First-principles data

When Cs2CuInCl6 (space group R3m) is calculated with rev-vdW-DF2, the V/N is 28.7 Å3/atom.